DFT results

When monoclinic TiSn<sub>2</sub>Se<sub>6</sub> (titanium tin selenide) (C2/m) is calculated with r2SCAN+rVV10, the mean Bader charge (Ti) is 1.77 e, the mean Bader charge (Sn) is 1.38 e and the mean Bader charge (Se) is -0.76 e.
We ran DFT-r2SCAN on Sc2Pt2Zn (Immm) and found that its quadrupole coupling size (Zn) is 32.9 MHz and its highest NQR line (Zn) is 9.30 MHz.